Computed values

With r2SCAN molecular dynamics, we obtain for the recoil ejection of O from the surface of amorphous Si₂N₂O whose surface holds 1.7 NH₂, 3.4 OH and 3.4 NH per square nanometre (O knocked outward at 0° to the surface normal, starting 2.79 Å below the highest atom, 2 O-Si bonds to the substrate, 1.18 nm² supercell at 0 K) (remark: not checked against measurements; a learned potential made the glass) an est. post-escape outward K.E. of O (recoil energy 17.06 eV) of 1.79 eV.